First-principles data

Formula; Space group; System; Functional; Remark; Density of states within about 0.4 eV of the Fermi level [states/eV per atom]
W₃TaS₄Se₄; P3m1, No. 156; neutral W-site vacancy (next to 6 S), supercell of 36 atoms; PBE+D3(BJ); -; 0.310
Ti₃SeS₂; P6̄m2, No. 187; vanadium substitutional on Ti (next to 3 S and 3 Se), 8.33% V doping; DFT (PBEsol); -; 0.418
Si₄Ge₃C; P4̄3m, No. 215; Al substitutional on Si, 25% Al doping; DFT (PBE); -; 0.281
HfNbO4; P-4m2; neutral Li interstitial, 24-atom cell; DFT (PBE); doubtful; 0.585